{"compound": "Au3Cd", "space_group": "Pm-3m", "method": "r2SCAN meta-GGA", "heat of formation [eV atom⁻¹]": -0.15}
{"compound": "NbO6Pb2Sc", "space_group": "P21/c", "method": "r2SCAN meta-GGA", "heat of formation [eV atom⁻¹]": -2.51}
{"compound": "Cl8Li2NaPu", "space_group": "P-1", "method": "r²SCAN+U", "heat of formation [eV atom⁻¹]": -1.79}
{"compound": "Br5I2Mn", "space_group": "I4", "method": "r²SCAN+rVV10", "heat of formation [eV atom⁻¹]": -0.41}
{"compound": "C12H16N2O5S", "space_group": "P-1", "method": "r²SCAN+rVV10", "heat of formation [eV atom⁻¹]": -0.37}
{"compound": "Au5MgPd6", "space_group": "Immm", "method": "r2SCAN meta-GGA", "heat of formation [eV atom⁻¹]": -0.25}
{"compound": "NiO2Rb3", "space_group": "P41212", "method": "r2SCAN meta-GGA", "heat of formation [eV atom⁻¹]": -1.11}
{"compound": "Li4In3RhO8", "space_group": "R-3m", "method": "r2SCAN meta-GGA", "heat of formation [eV atom⁻¹]": -1.79}
{"compound": "Cd2F9LiRb3", "space_group": "P-3m1", "method": "r2SCAN meta-GGA", "heat of formation [eV atom⁻¹]": -2.63}
{"compound": "LaRhPtP2", "space_group": "P4/nmm", "method": "r2SCAN meta-GGA", "heat of formation [eV atom⁻¹]": -1.18}
{"compound": "Sr2Pt6SiP", "space_group": "R-3m", "method": "r2SCAN meta-GGA", "heat of formation [eV atom⁻¹]": -0.91}
{"compound": "Mg2N6Ta3Zr", "space_group": "C2/m", "method": "r2SCAN meta-GGA", "heat of formation [eV atom⁻¹]": -1.38}
{"compound": "As2GeNi5", "space_group": "Immm", "method": "r2SCAN meta-GGA", "heat of formation [eV atom⁻¹]": -0.23}
{"compound": "Ba6Ga3O", "space_group": "P21", "method": "r2SCAN meta-GGA", "heat of formation [eV atom⁻¹]": -0.80}
{"compound": "Ag2AlSc3", "space_group": "P4/mmm", "method": "r2SCAN meta-GGA", "heat of formation [eV atom⁻¹]": -0.34}
{"compound": "AuRh4Ti3", "space_group": "P4/mmm", "method": "r2SCAN meta-GGA", "heat of formation [eV atom⁻¹]": -0.71}
{"compound": "CuGaPdZn", "space_group": "F-43m", "method": "r2SCAN meta-GGA", "heat of formation [eV atom⁻¹]": -0.34}
{"compound": "BBr3K", "space_group": "P21/c", "method": "r²SCAN+rVV10", "heat of formation [eV atom⁻¹]": -1.12}
{"compound": "NbNi5Ga4", "space_group": "P4/mmm", "method": "r2SCAN meta-GGA", "heat of formation [eV atom⁻¹]": -0.34}
{"compound": "Co3Ga9Ho2", "space_group": "Cmcm", "method": "r2SCAN meta-GGA", "heat of formation [eV atom⁻¹]": -0.46}
{"compound": "B2IrTa2", "space_group": "Immm", "method": "r2SCAN meta-GGA", "heat of formation [eV atom⁻¹]": -0.76}
{"compound": "AlCNbZr", "space_group": "P-6m2", "method": "r2SCAN meta-GGA", "heat of formation [eV atom⁻¹]": -0.67}
{"compound": "FeLi4O12SbW2", "space_group": "P1", "method": "r²SCAN+U", "heat of formation [eV atom⁻¹]": -2.12}
{"compound": "Sc4Co2Ru", "space_group": "R-3m", "method": "r2SCAN meta-GGA", "heat of formation [eV atom⁻¹]": -0.22}
{"compound": "Ba2SrAl2As4", "space_group": "C2/m", "method": "r²SCAN+rVV10", "heat of formation [eV atom⁻¹]": -1.16}
{"compound": "Sc10Al3Sb3", "space_group": "P-62m", "method": "r2SCAN meta-GGA", "heat of formation [eV atom⁻¹]": -0.69}
{"compound": "Ba3Bi2CaO9", "space_group": "Immm", "method": "r2SCAN meta-GGA", "heat of formation [eV atom⁻¹]": -2.24}
{"compound": "I8Na2NpPb", "space_group": "P2/m", "method": "r²SCAN+U", "heat of formation [eV atom⁻¹]": -1.12}
{"compound": "Zn3Ga4", "space_group": "R-3", "method": "r2SCAN meta-GGA", "heat of formation [eV atom⁻¹]": 0.15}
{"compound": "Rb2Ba3Cu2Sb2S10", "space_group": "C2/m", "method": "r²SCAN+rVV10", "heat of formation [eV atom⁻¹]": -1.25}
{"compound": "Mg2MnN2", "space_group": "C2/m", "method": "r2SCAN meta-GGA", "heat of formation [eV atom⁻¹]": -0.75}
{"compound": "Ni5SiSb", "space_group": "P4/mmm", "method": "r2SCAN meta-GGA", "heat of formation [eV atom⁻¹]": -0.27}